formula  theory  interface energy [J/m²]
CoSi on Si(001), with segregated Se  r²SCAN  1.47
NbRh3 on ZnO(10-10)  r²SCAN  1.87